crystal	space group	system	method	remark	result
monoclinic HfO2	P21/c	interstitial Fe, net spin 4 μB at charge +2 and 3 μB at charge +1	r2SCAN meta-GGA	the spin is unsure; a lower electronic state was found; such barriers missed their lab check, and real ones can be far lower	E$_b$ (Marcus), electron capture, q = +2 0.39 eV
beta-Ga2O3	C2/m	interstitial Fe, charge +3, 5 unpaired electrons	PBEsol (partly with r2SCAN force constants) + T-matrix	not checked against measurements; the defect's scattering is probably a little low; a charged defect's resonance can depend on the cell's size; leaves out scattering by the defect's spin or reorientation; rough, as a distortion around the defect is nearly unstable	lowest resonant phonon-scattering frequency, sharp or broad, from the scattering phase shifts 1.9 THz
noncrystalline SiO$_2$ surface with 4.1 OH per 100 Å²	-	etch step (*O)2SiF2 + H(g) → (*O)SiHF2 + *O• (H• breaking the Si-O back bond, from the Si side; once the site has reacted with 1 HF), initial bond lengths of one Si at the site: Si–F 1.57, 1.58 Å and Si–O 1.60, 1.61 Å, 1.61 Å bond cleaved, 1.45 nm² cell	HSE06-D3(BJ)//r2SCAN+rVV10	its electronic state is in doubt; one patch of a glass that a learned potential made; one site of one small amorphous model; other bonds change too; the surface is metastable, as it has a lower form	calculated E$_g$ of the thin slab with adsorbed products, surface states included 2.73 eV
β-ZrF4(100)	-	ligand transfer F* + Al(CH3)2(OCH3) → OCH3* + AlF(CH3)2, which hands OCH3 to a top Zr atom (originally bonded to 6 F), 1.54 nm² cell	RPBE//r2SCAN+rVV10	not checked against measurements	energy of the most strongly bound state found relative to the separated reactants -1.19 eV; ΔE$_r$ from the lowest-energy bound state found to the separated products 0.68 eV
non-crystalline InGaZnO$_4$ carrying 6.9 OH per nm² of surface	-	N atom (bonded to 2 C and Zr, and to Ga of the surface; N-C 1.47 Å, N-Zr 2.35 Å, N-surface Ga 2.16 Å) of intact adsorbed ZrCp(NMe2)3, adsorbed at an areal density of 0.86/nm²	HSE06 ΔSCF on r2SCAN+rVV10 geometries	not checked against measurements; one small patch, and a learned potential made the glass; the surface is metastable, as it has a lower form; at best metastable, as a reacted form is lower	N 1s BE shift relative to the average over 3 N atoms with 2 C and one Zr neighbor in free ZrCp(NMe2)3 molecules 0.41 eV
p(2×1)-O/Mo(110) (0.5 ML, threefold hollow)	-	C atom (bonded to 3 H and N; one of 8 alike) of intact adsorbed Ti(NMe2)4, adsorbed at an areal density of 0.89/nm²	RPBE ΔSCF on r2SCAN+rVV10 geometries	its lab check passed, but had no case like this; at best metastable, as a reacted form is lower	C 1s BE (vs. E$_F$, one-point calibration to experiment) 285.08 eV
thermal Rh ALD (precursor: Rh(C$_2$H$_4$)$_2$(acac), reactant: O$_3$, substrate: Rh(100))	-	doses: 10 Pa for 2 s then 100 Pa for 10 s, with 5 s purges, acac: acetylacetonate	a mean-field microkinetic model on RPBE//rev-vdW-DF2 (worse than guessing on published processes)	this model missed its lab check; the model has no sink for the precursor's carbon, so any that stays limits growth; saturation is unsure, as dense layers rebuild the surface; no growth of Rh, with solid RhO2 favoured; that may be false, as this functional puts deposition too far uphill	net number of Rh atoms deposited per unit area per cycle at 100 °C 0.018 atoms/nm²
ordered Mg$_{0.125}$Zn$_{0.875}$Se	F$\bar{4}$3m, #216	sodium at an interstitial site, atomically ordered alloy	DD-RSH-CAM + a hydrogenic model with r2SCAN's band mass	a lower state may be missing; this method missed its lab check	(+/0) thermodynamic transition level above the valence band edge 3.18 eV; (+/0) thermodynamic transition level below the conduction band edge 0.02 eV
4H-SiC	P63mc	Be on Si's site next to Ti on Si's site, 4H polytype, charge -2, on the Si site with 4 C at 1.89 to 1.90 Å and the Si site with 4 C at 1.88 to 1.89 Å, atom: C with 2 Si at 1.81 Å, 1 Be at 1.91 Å and 1 Ti at 1.93 Å, 1.9 Å from the defect	HSE06 ΔSCF on r2SCAN geometries	such values missed their lab check	ΔE$_B$(C 1s) relative to the same site in the perfect lattice -2.11 eV; C 1s core-level shift with respect to the site-averaged pristine bulk value -2.13 eV
ordered Hf$_{0.5}$Zr$_{0.5}$O$_2$	Pc, #7	tungsten-fluorine pair (W$_{Hf}$–F$_{O}$), polar orthorhombic phase, Hf and Zr in alternate (001) planes, charge -1, spin 1, on the O site with 2 Hf and 1 Zr at a mean 2.11 Å, about C1 symmetry, nucleus: Zr with 7 O at 2.04 to 2.28 Å, 3.39 Å from the atom with the most spin	PBEsol on HSE06 geometries	hardly checked against measurements for such a metal; the isotropic part lacks core polarization	⁹¹Zr anisotropic hyperfine coupling constant b (A∥ = a + 2b) 0.59 MHz
H-terminated Si(110) (one H per surface Si atom)	-	ordered monolayer of the alkyne C20H38 (Si-H* + R-C≡CH → Si-CH=CHR*, R = octadecyl), packing density 4.79 molecules/nm², 2 per supercell	rev-vdW-DF2	not checked against measurements	monolayer formation energy per molecule from the uncoated substrate and the vapor (negative values favorable) -3.45 eV; ΔE$_{rxn}$ per unit area (vs uncoated surface + gas, negative if exothermic) -16.5 eV/nm²
Ru(Me-amd)2(CO)2 adsorbed on Ru(10-15) precovered with 5.9 Al per nm²	-	1.69 nm² cell, Me-amd: N,N'-dimethylacetamidinate	optB88-vdW//rev-vdW-DF2	the same calculation in rev-vdW-DF2 missed its lab check on clean surfaces; an adsorbed state may be short-lived; the clean surface was searched harder than the layer; it binds differently on the clean surface	change in E$_{ads}$ with respect to the pristine surface (positive = less strongly bound) 1.29 eV
amorphous indium zinc oxide with an atomic In:Zn ratio of 5:1	-	O atom (bonded to 4 In; 3.21 Å from the defect) at an O vacancy holding two H (charge +2; as one H on metal and a hydroxyl; the missing O was bonded to 3 In; nearest metals In at 1.9 Å, In at 2.2 Å, In at 2.7 Å, In at 3.1 Å and In at 3.3 Å)	r2SCAN meta-GGA	such values missed their lab check; a learned potential made the glass; the sign means little, as η is near 1	¹⁷O QCC (C_Q) -2.60 MHz; asymmetry parameter η of the electric field gradient tensor 0.95
interstitial H in amorphous In-Ga-Mg-O with an In:Ga:Mg atomic ratio of 1:1:1	-	154-atom cell, configuration 3	r2SCAN meta-GGA	a learned potential made the glass; not checked against measurements; the RPA puts such levels lower in energy	energy below the CB edge at which the formation energies of the most stable +1 site and the most stable -1 site cross (hydride only for charge -1) -0.72 eV; defect level +1/-1 below E$_C$ (positive = below the CBM), with each charge state at its minimum-energy site -0.43 eV
α-Al$_2$O$_3$(0001) originally bare, then O → 2 F substitution at 7.3 per nm²	-	recoil ejection of AlF from the surface, collective outward-normal kick to AlF including bridging ligands, 2 Al-O, 3 Al-F and 1 F-Al surface bonds, Al 1.30 Å below the highest atom, 1.37 nm² cell, 0 K	r2SCAN meta-GGA	-	mean Bader charge on the bonded Al neighbors before the kick 2.51 e; mean Bader charge on the bonded F neighbors before the kick -0.88 e; mean Bader charge on the bonded O neighbors before the kick -1.66 e
adsorbate-free Al (111) facet	-	surface Al atom (bonded to 6 Al, and to C of the adsorbate; 0.6 Å above the adsorbate-free surface's top heavy atom) beside reacted GaEt3 (split into C4H10Ga (on Al) and C2H5 (on Al)), adsorbed at an areal density of 0.91/nm²	r2SCAN on r2SCAN+rVV10 geometries	other products may be lower	Bader charge on Al in the ground state 0.98 e; final-state Bader charge of Al, including the core-hole charge -0.31 e
adsorbate-free Co (0001) facet	-	surface Co atom (bonded to 9 Co, and to C and 2 Co of the adsorbate; 0.1 Å above the adsorbate-free surface's top heavy atom) beside the adsorbed product of the step CCTBA → CO* + C11H10Co2O5* (CCTBA dissociates at its Co-C bond), adsorbed at an areal density of 1.19/nm²	r2SCAN ΔSCF on r2SCAN+rVV10 geometries	its lab check passed, but had no case like this; its calibration, in a metal, may not carry over; the product may have lower forms; about the mean of a spin-split line	Co 2p3/2 BE (vs. E$_F$, one-point calibration to experiment) 778.39 eV
amorphous gallium zinc oxide with an atomic Ga:Zn ratio of 1:5	-	O atom (bonded to 4 Zn; 3.35 Å from the defect) at an O vacancy (charge 0; the missing O was bonded to 4 Zn; nearest metals Zn at 1.6 Å, Zn at 1.7 Å, Zn at 1.7 Å, Zn at 2.0 Å and Zn at 3.1 Å)	LAK on r2SCAN geometries	such values missed their lab check; a learned potential made the glass	¹⁷O QCC (C_Q) 2.56 MHz
monoclinic ZrO$_2$	P2$_1$/c, #14	rhodium incorporated on the zirconium sublattice, charge 0, spin 1/2, about C1 symmetry, nucleus: O with 1 Rh at 2.07 Å and 3 Zr at 2.17 to 2.29 Å, 2.07 Å from the atom with the most spin	PBEsol on HSE06 geometries	-	isotropic ¹⁷O hyperfine constant A$_{iso}$ 0.42 MHz; anisotropic ¹⁷O hyperfine coupling constant b (A∥ = a + 2b) -3.45 MHz; ¹⁷O quadrupolar coupling constant C$_Q$ -4.18 MHz; local spin population from Voronoi analysis 0.018 electrons
reaction TiCpCl3(g) + Si3H8(g) → TiSi2(s) + CpH(g) + SiCl2(g) + 3 H2(g) + HCl(g)	-	-	optB88-vdW//rev-vdW-DF2	this method missed its lab check, putting depositions too far uphill	ΔE$_{el}$ for the reaction 2.94 eV; reaction free energy at 200 °C with each gas at 1 bar 0.58 eV; reaction free energy at 300 °C with each gas at 1 bar 0.13 eV; reaction free energy at 400 °C with each gas at 1 bar -0.32 eV
V at the Cu(111)/TiN(111) coincidence interface with Ti-terminated TiN	-	Γ = 1/0.66 atoms/nm², 4:3 interface supercell, twisted by 30°, TiN lattice strained -2.4% and -2.4%	DFT (PBEsol)	the same calculation in r2SCAN missed its lab check; an idealized interface, with no sites tried inside the TiN; the conductor would break within itself first	Rice-Wang change in work of separation per solute atom, solute on the TiN fracture surface (negative if embrittling) 0.76 eV
parallel-plate capacitor of wurtzite-type Al$_{0.67}$Sc$_{0.33}$N(0001) with both Ir(111) plates grounded	-	8 cation planes thick, ordered alloy with zigzag chains of the rarer cation, fcc Ir strained to fit the film, abrupt single-domain model, polarized from bottom to top, with one N moved from the film's outermost layer into the electrode at the top interface, one per 55 Å², neutral cell, planes counted from the interface that the polarization points away from	r2SCAN+rVV10	not checked against measurements	defect-induced Δ(E$_{band}$ − E$_F$) in cation plane 1 -0.04 eV; defect-induced Δ(E$_{band}$ − E$_F$) in cation plane 2 -0.11 eV; defect-induced Δ(E$_{band}$ − E$_F$) in cation plane 3 -0.17 eV; defect-induced Δ(E$_{band}$ − E$_F$) in cation plane 4 -0.26 eV; defect-induced Δ(E$_{band}$ − E$_F$) in cation plane 5 -0.39 eV; defect-induced Δ(E$_{band}$ − E$_F$) in cation plane 6 -0.40 eV